First-principles data

We ran DFT-LDA on NaSrInF6 (space group P312) and found that its average volume per atom is 15.0 Å3/atom.